Task: estimate the PBEsol ΔSCF on r2SCAN+rVV10 geometries result for a surface O atom (bonded to H and Si, and to In of the adsorbate; donating an H bond to O; level with the adsorbate-free surface's top heavy atom) beside intact adsorbed InMe3 on α-quartz SiO2(10-10) with 7.6 vicinal silanols per nm² (at a coverage of 0.76/nm²) (remark: its lab check passed, but had no case like this).
Answer: core-level O 1s binding energy (from the vacuum level of the adsorbate-free surface, calibrated to one measured line) 538.27 eV and core-level O 1s binding-energy shift (relative to the substrate's own line) 0.20 eV

Q: What does PBEsol ΔSCF on r2SCAN+rVV10 geometries give for an O atom (bonded to H and C, and to Hf of the surface) of intact adsorbed tBuOH on a-HfO2 (6.7 OH/nm²) (at a coverage of 0.84/nm²) (remark: its lab check passed, but had no case like this; one small patch, and a learned potential made the glass)?
A: The core-level O 1s binding energy (from the vacuum level of the adsorbate-free surface, calibrated to one measured line) is 537.92 eV and the core-level O 1s binding-energy shift (relative to the substrate's own line) is 3.41 eV.